crystal & space group & case & theory & result \\
\hline
HgZnSe2 & P3m1 & on the lattice of HgZnS2 & PBE & mean nearest-neighbour (NN) spacing 2.426 Å; average distance from the Se site to its 4 nearest neighbors 2.485 Å \\
anatase O₂Ti & - & +1.5% shear strain between [110] and [001] & PBEsol & mean nearest-neighbour (NN) spacing 1.929 Å; distance from oxygen to the closest atom in its first coordination shell 1.929 Å; distance from O to its farthest first-shell neighbor 1.985 Å \\
Se₂Te₂VW & No. 156 & on the lattice of TaWSe2Te2 & rev-vdW-DF2 & mean nearest-neighbour (NN) spacing 2.602 Å; average distance from the V site to its 6 nearest neighbors 2.611 Å \\
BaO₃Zr & No. 221 & on the lattice of BaTiO3 & PBE & mean nearest-neighbour (NN) spacing 2.182 Å; average distance from the Zr site to its 6 nearest neighbors 2.015 Å \\
Fe₂Mn & No. 164 & +1.5% biaxial strain in the (10-10) plane, other dimensions held & PBE & mean nearest-neighbour (NN) spacing 2.458 Å; distance from manganese to the closest atom in its first coordination shell 2.458 Å; distance from Mn to its farthest first-shell neighbor 2.484 Å \\
CdO₆PtSr₃ & No. 167 & on the lattice of Sr3MgPtO6 & PBE & mean nearest-neighbour (NN) spacing 2.197 Å; average distance from the Cd site to its 6 nearest neighbors 2.323 Å \\
TiIrO4 & Cmmm & +2% uniaxial strain along [001], other dimensions held & PBEsol & mean nearest-neighbour (NN) spacing 1.979 Å; distance from titanium to the closest atom in its first coordination shell 1.985 Å; distance from Ti to its farthest first-shell neighbor 1.986 Å \\
Pb₄S₃Se & No. 166 & -3% biaxial strain in the (0001) plane, other dimensions held & PBEsol & mean nearest-neighbour (NN) spacing 2.904 Å; distance from selenium to the closest atom in its first coordination shell 2.974 Å; distance from Se to its farthest first-shell neighbor 2.974 Å \\
Li₂MgMnPd₄ & No. 166 & -3.6% biaxial strain in the (0001) plane, other dimensions held & PBEsol & mean nearest-neighbour (NN) spacing 2.534 Å; distance from magnesium to the closest atom in its first coordination shell 2.554 Å; distance from Mg to its farthest first-shell neighbor 2.634 Å \\
HfTi2NbN4 & P2/m & +2.25% shear strain between [100] and [010] & PBE & mean nearest-neighbour (NN) spacing 2.154 Å; distance from hafnium to the closest atom in its first coordination shell 2.205 Å; distance from Hf to its farthest first-shell neighbor 2.225 Å \\
Al₃GaO₆ & No. 8 & +4.5% biaxial strain in the (010) plane, other dimensions held & PBE & mean nearest-neighbour (NN) spacing 1.851 Å; distance from oxygen to the closest atom in its first coordination shell 1.787 Å; distance from O to its farthest first-shell neighbor 2.149 Å \\
FeNi₆Pt & No. 123 & +3.6% shear strain between [110] and [001] & PBEsol & mean nearest-neighbour (NN) spacing 2.443 Å; distance from nickel to the closest atom in its first coordination shell 2.420 Å; distance from Ni to its farthest first-shell neighbor 2.599 Å \\